DFT results

## hexafluoroacetylacetone (enol) adsorbed on Si(100)-(2×1), with one H on each dimer atom, coverage 0.85 per nm², intact
r²SCAN+rVV10 results
remark: not checked against measurements; at best metastable, as a reacted form is lower in r2SCAN+rVV10
adsorption energy (negative if bound): -0.38 eV

## XeF2 adsorbate on non-crystalline SiO2 with an areal density of 4.1 OH groups per nm², coverage 0.69 × 10¹⁴ cm⁻², molecular state
r²SCAN+rVV10 results
remark: this method missed its lab check; one small patch, and a learned potential made the glass; the surface is metastable, as it has a lower form; at best metastable, as a reacted form is lower in r2SCAN+rVV10
adsorption energy (negative if bound): -0.69 eV

## SiMe3(OH) adsorbed on amorphous Al2O3 with 7.2 OH per nm², coverage 0.90 × 10¹⁴ cm⁻², molecular state
r²SCAN+rVV10 results
remark: not checked against measurements; one small patch, and a learned potential made the glass; the surface is metastable, as it has a lower form
adsorption energy (negative if bound): -1.25 eV

## atomic H adsorbed on amorphous HfO2 with 6.7 F per nm², at an adsorbate coverage of 0.84 per square nanometre
RPBE-D3//r²SCAN+rVV10 results
remark: not checked against measurements; one small patch, and a learned potential made the glass; the surface is metastable, as it has a lower form
adsorption energy (negative if bound): -0.62 eV
adsorption energy (against half a free H2 molecule): 1.67 eV

## atomic Br on Br-precovered Mo(110) (3.6 Br/nm²), 1.12 nm² surface supercell
RPBE//rev-vdW-DF2 results
remark: the same calculation in rev-vdW-DF2 missed its lab check on clean surfaces
adsorption energy (negative if bound): -3.18 eV
change in adsorption energy from the clean surface (positive if weaker): 0.27 eV